compound  space group  functional  shear modulus μ [GPa]  Young modulus [GPa]  measured
rhombohedral F6Mn2Ni  No. 146  r²SCAN+U  23  60  -
scheelite-type yttrium orthovanadate  No. 88  r²SCAN+rVV10  66  173  YVO4 (I41/amd): Young's modulus = 133 GPa
tetragonal B2FeV2  No. 127  r2SCAN  202  482  -
tetragonal GaLiPd2  No. 123  r2SCAN  52  137  -
tetragonal AuGa2LiTe4  No. 82  r²SCAN+rVV10  17  46  -
monoclinic Ca3Li2NiO6  No. 12  r2SCAN  59  149  -
rhombohedral BeO3Si  No. 167  r2SCAN  206  502  -
monoclinic Fe6LaPd2Sb24Tl  No. 3  PBEsol  61  151  -